First-principles data

Q: What does r2SCAN give for Cs2Se2S(1 1 0) in No. 26?
A: The ionisation energy is 3.8 eV.

Task: estimate the r2SCAN+rVV10 result for In2TeSe2(1 0 0) in No. 109.
Answer: ionisation energy 5.4 eV

Task: estimate the r2SCAN result for MgAlSiP3(3 1 0) in No. 20.
Answer: ionisation energy 5.7 eV

Q: What does r2SCAN give for MnTi2O6(3 1 0) in No. 58?
A: The ionisation energy is 7.1 eV.

Q: What does r2SCAN give for Pb2CdS3(01-12) in No. 164?
A: The ionisation energy is 4.8 eV.

Task: estimate the r2SCAN result for the (110) surface of B2O3 in Ia-3.
Answer: ionisation energy 8.7 eV

Task: estimate the r2SCAN result for the (110) surface of CdBe3Se4 in Pmn21.
Answer: ionisation energy 6.3 eV

Task: estimate the r2SCAN result for BaIn2O4(1 1 0) in No. 33.
Answer: ionisation energy 5.1 eV

Q: What does r2SCAN+rVV10 give for LiIn4P3TeS(11-20) in No. 160?
A: The ionisation energy is 5.4 eV.

Q: What does r2SCAN give for NaSrCaGeN3(1 1 -1) in No. 12?
A: The ionisation energy is 2.9 eV.

Task: estimate the r2SCAN result for ordered CsHg0.5Cd0.5Br3(2 1 0) in No. 225.
Answer: ionisation energy 6.5 eV

Task: estimate the r2SCAN result for BeB2C2(1 0 0) in No. 59.
Answer: ionisation energy 3.7 eV